First-principles data

At the r²SCAN+D3(BJ) level, HfSeTe (P3m1) shows a D(E) averaged from about 0.2 eV below to about 0.2 eV above EF of 0.178 states/eV per atom.
According to AM05, Cu₂Si (R3̄m) has a D(E) averaged from about 0.2 eV below to about 0.2 eV above EF of 0.257 states/eV per atom.